Calculated properties

FeVWO₇ in R3
functional: r2SCAN+U
largest local moment: 3.77 μB
magnetization: 0.00 T
energy gain of the FM state over the most stable alternative spin configuration: -12 meV per magnetic atom